Simulation summary

- monoclinic ZrO<sub>2</sub> (P2<sub>1</sub>/c), germanium replacing zirconium paired with germanium replacing zirconium (Ge<sub>Zr</sub>–Ge<sub>Zr</sub>), -1 charge state, S = 1/2, symmetry close to C1: r2SCAN on HSE06 geometries (remark: this charge is never the stable one) net spin on all the Ge atoms 0.47 electrons, net spin on all the O atoms 0.48 electrons, net spin on all the Zr atoms 0.04 electrons
- diamond-cubic Ge (Fd-3m), niobium on a lattice site (Nb<sub>Ge</sub>), experimental a₀, defect charge -1, spin state S = 1, approx. Td: r2SCAN on HSE06 geometries (remark: a mean over unlike nuclei or directions) net spin on all the Ge atoms 0.46 electrons, net spin on all the Nb atoms 1.54 electrons